DFT results

Crystal & Space group & Case & Functional & Mean nearest-neighbour distance [Å] & Minimum first-shell coordination distance d$_{min}$ of O [Å] & Maximum first-shell O–neighbour separation r$_{max}$ [Å] \\
\hline
monoclinic Na$_6$BiSbO$_8$ & No. 3 & -4.5% biaxial strain in (100), no Poisson relaxation & PBEsol & 2.104 & 1.944 & 2.369 \\